[TPSS] AlCo8Ta3 (space group R3m), external pressure of 15 GPa: net moment = 0.20 μB/atom
[LDA] Cd2CoMgO4 (space group P3m1) (remark: not the ground state): net moment = 0.38 μB/atom
[GGA-PBE] LaNaO6RuTa (space group F-43m): net moment = 0.09 μB/atom
[GGA-PBEsol] Cl3P3Sb2V2 (space group Pmm2), external pressure of 2 GPa: net moment = 0.36 μB/atom
[GGA-PBE] MnFeAs2O6 (space group Cm), +0.5% biaxial strain in the (001) plane: net moment = 0.84 μB/atom
[PBE+U] F2NiO3V (space group Cmcm): net moment = 0.43 μB/atom
[rev-vdW-DF2] Cl6MnSn (space group R3), (0001) in-plane biaxial strain of +3%, no out-of-plane cell relaxation: net moment = 0.62 μB/atom
[MS2] Ba2NbO6V (space group P4/mmm), uniaxially strained by -0.75% along [001]: net moment = 0.18 μB/atom
[GGA-PBEsol] MnPTe3, sheet, +3% biaxial strain in its plane: net moment = 0.32 μB/atom
[GGA-PBEsol] FeH2Ti (space group Cmmm): net moment = 0.00 μB/atom
[r²SCAN] Al4Co2IrNi (space group Pmmm): net moment = 0.16 μB/atom
[WC] Mn4Se3Te, sheet: net moment = 0.69 μB/atom